DFT results

gaseous CH2I, name: iodomethyl radical / B2GP-PLYP-D3(BJ)//ωB97X-D3(BJ) / adiabatic ionization potential: 8.30 eV
gaseous W(CO)3(NCMe), name: (acetonitrile)tricarbonyltungsten / ωB97M-V//ωB97X-D3(BJ) (remark: not checked against measurements) / adiabatic ionization potential: 6.63 eV
gaseous AsEt, name: ethylarsenic / PBE0-D3(BJ)//ωB97X-D3(BJ) / adiabatic ionization potential: 8.44 eV
gaseous GeOBr2, name: dibromooxogermanium / PBE0-D3(BJ)//ωB97X-D3(BJ) (remark: not checked against measurements) / adiabatic ionization potential: 9.88 eV / vertical first electron affinity: 1.36 eV / electron affinity (adiabatic): 2.68 eV / first VDE of the corresponding monoanion: 3.72 eV
gaseous SiFClBr, name: bromochlorofluorosilyl radical / PBE0-D3(BJ)//ωB97X-D3(BJ) / adiabatic ionization potential: 8.13 eV
gaseous IrBr2, name: iridium dibromide / r2SCAN-D4//ωB97X-D3(BJ) (remark: not checked against measurements; a ground state's spin is unsure) / adiabatic ionization potential: 9.38 eV
gaseous W(iPr)F5, name: pentafluoro(isopropyl)tungsten / r2SCAN-D4//ωB97X-D3(BJ) (remark: not checked against measurements; DFT may falsely share the charge between the ion's pieces) / adiabatic ionisation energy (cation relaxes to weakly associated fragments): 8.94 eV
gaseous VI, name: vanadium monoiodide / PBE0-D3(BJ)//ωB97X-D3(BJ) (remark: not checked against measurements) / adiabatic ionization potential: 7.27 eV